HSE06 hybrid DFT run on P at the Si site near the interface of nitrided SiO2 over 4H-SiC(11-20), site 2.2 Å into 4H-SiC from slab interface 1 (remark: one site in one model; shallow levels aren't counted) finished: energetically favoured defect charge q throughout the energy gap of 4H-SiC = 1 e